{"formula": "AlFeZr", "sg": "No. 74", "xc": "DFT (r2SCAN)", "density of states at the Fermi level [per eV per atom]": 0.55}
{"formula": "Zn2AgHf", "sg": "No. 63", "xc": "DFT (r2SCAN)", "density of states at the Fermi level [per eV per atom]": 0.52}
{"formula": "Cr2MnK2Te6", "sg": "No. 12", "xc": "r²SCAN+rVV10", "density of states at the Fermi level [per eV per atom]": 0.21}
{"formula": "GaPdCa", "sg": "No. 57", "xc": "DFT (r2SCAN)", "density of states at the Fermi level [per eV per atom]": 0.35}